First-principles data

compound; space group; method; electronic density of states near the Fermi level (within about 0.4 eV) [states/eV per atom]
Cu6AlSn; P-6m2; DFT (r2SCAN); 0.280